Computed values

PS₄Sr in P-1 / r2SCAN and r2SCAN+rVV10 / highest polar longitudinal frequency: 637 cm-1
K2Mo2O5(C2O4)2·2H2O in P21/c / r2SCAN+U and r2SCAN+U+rVV10 / highest polar longitudinal frequency: 3437 cm-1
TmCrO4 in I4122 / r2SCAN+U and HSE06 / highest polar longitudinal frequency: 952 cm-1
SbO(AsO4) in P212121 / r²SCAN / highest polar longitudinal frequency: 959 cm-1
BiS₂Sc in P1 / r2SCAN and r2SCAN+rVV10 / highest polar longitudinal frequency: 384 cm-1
C2H10F10N2Np2 in C2/c / r2SCAN+rVV10 and HSE06 / highest polar longitudinal frequency: 3312 cm-1
Dy₃NS₃ in Pnma / r²SCAN / highest polar longitudinal frequency: 630 cm-1
CoO₅SrTe in C2/c / r2SCAN+U and HSE06 / highest polar longitudinal frequency: 780 cm-1
AgB₂F₈ in C2/m / r2SCAN+rVV10 and HSE06 / highest polar longitudinal frequency: 1272 cm-1
Ba₂(H₂PO₃)₂(C₂O₄) in C2/c / r2SCAN and r2SCAN+rVV10 / highest polar longitudinal frequency: 2960 cm-1
gold monoiodide in P4₂/ncm / r2SCAN and r2SCAN+rVV10 / highest polar longitudinal frequency: 197 cm-1
Ag₂Ba₂F₂SeTe in P4mm / r²SCAN / highest polar longitudinal frequency: 325 cm-1
CaO₈Zn₇ in P3m1 / r²SCAN / highest polar longitudinal frequency: 586 cm-1
Se₄SnZn₂ in I-4 / r2SCAN and r2SCAN+rVV10 / highest polar longitudinal frequency: 260 cm-1
pyrite-type magnesium ditelluride / r2SCAN and r2SCAN+rVV10 / highest polar longitudinal frequency: 255 cm-1
β-AsLiO₆U / r²SCAN / highest polar longitudinal frequency: 971 cm-1
Sc2S3 in R-3 / r²SCAN / highest polar longitudinal frequency: 407 cm-1
Cl₂H₁₂Sr₇ in P-6 / r²SCAN / highest polar longitudinal frequency: 1080 cm-1
Ba7Sn(BO3)6 in R-3 / r²SCAN / highest polar longitudinal frequency: 1345 cm-1
Al₂Te₅ in C2/m / r2SCAN and r2SCAN+rVV10 / highest polar longitudinal frequency: 366 cm-1
AsFeO₆Sr₂ in Fm-3m / r2SCAN+U and HSE06 / highest polar longitudinal frequency: 743 cm-1
potassium tetraperoxovanadate in I-42m / r²SCAN / highest polar longitudinal frequency: 945 cm-1
langasite-type BTGS / r²SCAN / highest polar longitudinal frequency: 1028 cm-1
AsO₄Ru in I4₁md / PBEsol+U / highest polar longitudinal frequency: 813 cm-1